| Formula | Symmetry | System | Functional | Remark | Surface energy [J/m2] |
|---|---|---|---|---|---|
| Ca5MnP4 | Cm | (010) surface, 4.0 Å film | MACE-MPA-0 (machine-learned potential) | not the ground state | 0.67 |
| BaMn2Ge2 | I4/mmm | (101) surface, 3.8 Å film | SevenNet-0 (machine-learned potential) | - | 0.81 |
| Ba3CrN3 | P63/m | (0001) surface, 10.8 Å film | r2SCAN+rVV10 | - | 0.71 |
| HfNb2Sb | Cmcm | (001) face, d_slab = 5.3 Å | HSE06 | doubtful: it includes the strain energy of another functional's geometry | 1.98 |
| ZrSnS4 | P21 | (100) face, d_slab = 12.5 Å | r2SCAN | - | 0.44 |
| BaSn2Te3 | P-3m1 | (11-20) face, d_slab = 9.2 Å | PBEsol | - | 0.33 |
| Sc5Al3 | P4/mmm | (110) face, d_slab = 8.8 Å | HSE06 | doubtful: it includes the strain energy of another functional's geometry | 1.30 |
| Sc5Si3 | I4/mcm | (101) face, d_slab = 4.8 Å | HSE06 | doubtful: it includes the strain energy of another functional's geometry | 1.37 |